First-principles data

Compound	Case	Functional	Remark	Transition level above valence band of orthorhombic Hf0.5Zr0.5O2 (0/-1) [eV]
an O vacancy with added H near the interface of orthorhombic Hf0.5Zr0.5O2(100) on amorphous SiO2	0.7 Å into the orthorhombic Hf0.5Zr0.5O2 from interface 1	HSE06 hybrid DFT	one site in one model; one charge is only metastable; this method missed its lab check	5.75